First-principles data

slab of Si(111) whose top-layer atoms are each capped with one H, etch step (*Si)GeHF2 + HF(g) → *SiH + GeHF3(g) (HF breaking the last Ge-Si back bond), 1.15 nm² cell by RPBE//r2SCAN+rVV10 (remark: r2SCAN+rVV10 missed its lab check on barriers) -> activation energy E$_{a}$ with respect to the adsorbed reactant state 2.01 eV, ΔE‡ measured from the separated reactants 1.85 eV, reverse activation energy relative to the adsorbed products 1.97 eV
α-cristobalite SiO2(101) with 4.9 Si-H per nm², etch step (*O)3SiH + HF(g) + HF(g) → (*O)2SiHF + *OH + HF(g) (HF breaking the Si-O back bond, with a second HF as the proton's relay), 1.63 nm² cell by HSE06-D3(BJ)//r2SCAN+rVV10 with a CCSD(T) cluster correction (remark: r2SCAN+rVV10 missed its lab check on barriers) -> activation energy E$_{a}$ with respect to the adsorbed reactant state 1.09 eV, ΔE‡ measured from the separated reactants 0.51 eV, reverse activation energy relative to the adsorbed products 0.68 eV, overall energy barrier (largest increase from any state to a subsequent one, including desorption) 1.09 eV
Cl-covered Si0.75Ge0.25(001)-2×1, strained to the lattice of Si (−1.0%), reaction SiH4(g) + Cl* → H* + SiH3Cl(g) (exchange with a surface group; the two bonds swap partners) at a surface Si atom, 2.36 nm² cell by HSE06-D3(BJ)//r2SCAN+rVV10 (remark: not checked against measurements; one random arrangement of the alloy) -> energy barrier measured from the adsorbed state 1.50 eV, apparent barrier referenced to separated reactants 1.33 eV, reverse activation energy from the adsorbed products 1.35 eV
bare rhenium (0001) facet, etch step CH3Cl(g) → CH3 (on 3 Re) + Cl (on 3 Re) (CH3Cl breaking its C-Cl bond), 1.05 nm² cell by RPBE//r2SCAN+rVV10 (remark: not checked against measurements; its electronic state is in doubt) -> energy barrier from the adsorbed state 0.50 eV, energy of the TS referenced to the separated reactants 0.55 eV, reverse barrier 2.16 eV, max_(i<j) (E$_{j}$ − E$_{i}$) along the reaction path 0.55 eV
β-Si$_{3}$N$_{4}$(0001) slab with 6.0 NH$_{2}$ and 6.0 NH surface sites per nm², reaction N-SiH2I* + NH2 → N-SiH2(NH2)* + I (ligand's substitution by a radical; following N-H* + SiH2I2 → N-SiH2I* + HI; the grafted Si is bonded to one NH of the surface), 1.50 nm² cell by r2SCAN+rVV10 (remark: not checked against measurements; no saddle was found) -> activation barrier (from the start of the path) 0.00 eV, overall energy barrier including desorption (largest rise from any state to a subsequent one) 0.47 eV
clean (0001) surface of ruthenium, reaction RuCpEt(CO)2 → Ru(C5H5)Et(CO)* + CO* (RuCpEt(CO)2 = dicarbonyl(cyclopentadienyl)(ethyl)ruthenium), 1.01 nm² cell by r2SCAN+rVV10 (remark: this method missed its lab check on barriers) -> reaction barrier from the adsorbed state 0.06 eV, transition-state energy referenced to the reactants at infinite separation -3.17 eV
clean (110)-oriented In$_{0.5}$Ga$_{0.5}$P surface, reaction AsH3(g) → AsH2* + H* (dissociative adsorption; AsH2 goes to the Ga atom and H to the P atom) at two bonded surface atoms (bare Ga and bare P), 1.36 nm² cell by RPBE//r2SCAN+rVV10 (remark: r2SCAN+rVV10 missed its lab check on barriers; one random arrangement of the alloy) -> energy barrier measured from the adsorbed state 0.98 eV, apparent barrier referenced to separated reactants 0.93 eV, reverse barrier 1.29 eV
organosilicate glass (SiCOH) with one methyl group to each Si (modelled as Si22C22O33H66), reaction Si-O + HCl → Si-Cl + H-O of one molecule with one Si-O bond, at the bond with the lowest transition state found by rev-vdW-DF2 on r2SCAN+rVV10 geometries (remark: barely checked against measurements; the glass is a bond-switching model; probably about 0.2 eV too low, to judge by coupled cluster on molecules) -> activation energy E$_{a}$ from the lowest-energy pre-reaction state at the bond 1.24 eV
a-Al$_{2}$O$_{3}$ (7.2 OH/nm²), reaction OH* + aniline → NHPh* + H2O, 1.11 nm² cell by optB88-vdW//r2SCAN+rVV10 (remark: r2SCAN+rVV10 missed its lab check on barriers; one patch of a glass that a learned potential made; the slab has a lower form) -> reaction barrier from the adsorbed state 1.61 eV, transition-state energy referenced to the reactants at infinite separation 0.08 eV
wurtzite-type CoO(0001) surface with a bridging OH coverage of 5.7 nm⁻² (model of the native oxide of Co), reaction O-H* + RuCp2 → O-Ru(C5H5)* + CpH (RuCp2 = bis(cyclopentadienyl)ruthenium), 1.40 nm² cell by optB88-vdW//r2SCAN+rVV10 (remark: r2SCAN+rVV10 missed its lab check on barriers; this method nearly closes the oxide's gap) -> reaction barrier from the adsorbed state 1.59 eV, transition-state energy referenced to the reactants at infinite separation 0.82 eV
fluorine-terminated (110) face of rutile GeO$_{2}$ with 5.6 bridging and 5.6 singly coordinated F per nm², etch step *GeF + *O + HF(g) + H2O(g) → *GeF-F + *O-H + H2O(g) (HF splitting its H-F bond over GeF and O, with H2O as the proton's relay), 1.07 nm² cell by ωB97M-V//r2SCAN+rVV10 (remark: not checked against measurements; a higher saddle may lie on the way; other bonds change too; sensitive to the slab's thickness) -> energy barrier from the adsorbed state 1.95 eV, energy of the TS referenced to the separated reactants 1.08 eV, E$_{a}$,reverse relative to an intermediate 0.07 eV, overall barrier including desorption (largest rise from any state to a later one) 1.98 eV
Cl-terminated Si$_{0.5}$Ge$_{0.5}$(100)-(2×1) surface with one Cl per dimer atom, etch step (*Ge)GeCl3 + *Ge-Cl → *Ge + *Ge + GeCl4(g) (GeCl4 leaving, with a neighbour's Cl; once the site has reacted with 2 Cl2), at a site where one Ge atom starts bonded to Cl at 2.24, Si at 2.38, Si at 2.38, Si at 2.43 Å, 1.22 nm² cell by r2SCAN+rVV10 (remark: this method missed its lab check on barriers; a lower path may exist; includes the strain of a crowded layer; one random arrangement of the alloy) -> ΔE‡ from an intermediate 0.56 eV, reverse activation energy from the adsorbed products 0.81 eV
uncovered Ir(111) surface, reaction NMe2* → NMe* + CH3* (ligand's decomposition on a metal; following HNMe2 → NMe2* + H), 1.02 nm² cell by RPBE//r2SCAN+rVV10 -> forward activation energy 1.59 eV, reverse barrier 1.93 eV
chlorine-terminated Ge(111) surface, reaction SiCl2(g) + Cl* → SiCl3* (insertion in a surface bond) at a surface Ge atom, 1.25 nm² cell by RPBE//r2SCAN+rVV10 (remark: not checked against measurements) -> energy barrier measured from the adsorbed state 1.02 eV, apparent barrier referenced to separated reactants 1.18 eV, reverse barrier 1.55 eV, ΔE‡_overall, largest rise from any state to a subsequent one 1.18 eV
clean NiO(100), etch step *OH + *OH → *O + H2O(g) (H2O forming from OH and a neighbouring OH; once the site has reacted with 2 HCl), 1.38 nm² cell by ωB97M-V//r2SCAN+rVV10 (remark: not checked against measurements; no Hubbard U; the initial surface may have a lower form) -> barrier height 2.10 eV, reverse activation energy from the adsorbed products 0.66 eV
bare W(110), reaction CoCp2 → C10H9Co* + H* (by C-H scission; CoCp2 = bis(cyclopentadienyl)cobalt), 1.13 nm² cell by rev-vdW-DF2//r2SCAN+rVV10 (remark: r2SCAN+rVV10 missed its lab check on barriers; the adsorbed molecule has a nearly broken bond) -> reaction barrier from the adsorbed state 0.52 eV